Simulation summary

Compound	Space group	Case	Method	Result
Cd2In8SnSe3S13	R3m	interstitial Ag	r²SCAN+rVV10	relaxation volume Ω_rel of an interstitial silver atom 21.0 Å³; M_tot(host cell + one Ag atom) − M_tot(host cell) 0.00 μB
Ga2Mg29Te32	P-42m	point defect Ag_i	r²SCAN+rVV10	relaxation volume Ω_rel of an interstitial silver atom 25.3 Å³